DFT results

* Ir thermal ALD on Ir(211) with CpIr(cod) as precursor and N2H4 as co-reactant, doses: 10 Pa for 2 s then 100 Pa for 10 s, with 5 s purges, cod: 1,5-cyclooctadiene: a mean-field microkinetic model on r2SCAN+rVV10//rev-vdW-DF2 (worse than guessing on published processes) (remark: this model missed its lab check; every site acts as a step edge in the model; the model has no sink for the precursor's carbon, so any that stays limits growth; no growth of Ir, with solid C favoured; that may be false, as this functional puts deposition too far uphill) net Ir GPC at 100 °C 0.00 atoms/nm², net Ir GPC at 200 °C 0.00 atoms/nm², net Ir GPC at 300 °C 0.00 atoms/nm²